{"compound": "Zr3SeTe5", "space_group": "#156", "system": "(0001) in-plane biaxial strain of +1.6%", "method": "r2SCAN+rVV10", "DOS near EF (about ±0.2 eV) [states/eV per atom]": 0.177}